wurtzite GaN (space group P63mc), Cd on Ga's site next to Cd on Ga's site, in its lowest form at each charge by HSE (remark: the spin is unsure; not checked against measurements) -> min eig(Pij), elastic dipole tensor, q = +1, EF − E_VBM = 0 (positive for expansion) 18.1 eV, intermediate principal value of the force dipole tensor (elastic dipole, positive for dilation of the crystal) in the +1 charge state, EF at the valence band top 19.7 eV, largest principal value of the elastic dipole tensor in charge state +1 with the Fermi level at the VBM (positive for lattice expansion) 27.3 eV
wurtzite ZnO, Ag at the Zn position paired with an O vacancy (AgZn–VO), minimum-energy configuration at every charge state by HSEsol (remark: not checked against measurements) -> min eig(Pij), elastic dipole tensor, q = -1, EF − E_VBM = 0 (positive for expansion) -4.7 eV, intermediate principal value of the force dipole tensor (elastic dipole, positive for dilation of the crystal) in the -1 charge state, EF at the valence band top -4.5 eV, largest principal value of the elastic dipole tensor in charge state -1 with the Fermi level at the VBM (positive for lattice expansion) -2.7 eV
cubic Y2O3 (space group Ia-3), Al on Y's site next to interstitial O, in its lowest form at each charge by DD-r2SCAN (remark: not checked against measurements) -> lowest principal elastic dipole moment at charge 0 (positive sign: defect expands the lattice) -9.9 eV, middle principal value of the elastic dipole tensor Pij at q = 0 (positive = expands the crystal) -8.4 eV, largest eigenvalue of the defect force-dipole tensor at charge 0 (positive when the defect expands the lattice) -3.8 eV
4H-SiC (space group P63mc), Cl on C's site next to Ti on Si's site, in its lowest form at each charge by DD-r2SCAN (remark: not checked against measurements) -> min eig(Pij), elastic dipole tensor, q = +3, EF − E_VBM = 0 (positive for expansion) 0.9 eV, intermediate principal value of the force dipole tensor (elastic dipole, positive for dilation of the crystal) in the +3 charge state, EF at the valence band top 31.2 eV, largest principal value of the elastic dipole tensor in charge state +3 with the Fermi level at the VBM (positive for lattice expansion) 31.2 eV